Computed values

| Compound | Case | Theory | Remark | Lowest activation energy for migration along the boundary minus that in the bulk [eV] | Migration barrier in the easiest direction minus the bulk's, plus the segregation energy [eV] |
|---|---|---|---|---|---|
| diffusion of the Si self-interstitial along the coincidence interface of Si-terminated NiSi2(111) with Ta-terminated WC-type TaN(0001) | 7:12 supercell match, relative rotation 10.9°, with the strain (-1% and -1%) applied to TaN | r2SCAN | this method missed its lab check; an idealized interface; a path might leave an antisite behind; the defect's lowest form includes an antisite, and might come apart | 0.76 | -2.65 |
| diffusion of the W vacancy along the (211) twin boundary in C11b WSi2 | - | RPBE | not checked against measurements; may depend on the cell's width | -2.26 | -2.60 |